DFT results

ordered Hf0.5Zr2.5CP (space group Amm2) by HSE06 (remark: doubtful: it includes the strain energy of another functional's geometry) => energy of mixing from Zr3CP and Hf3CP in the Cmcm structure -5.599 meV/atom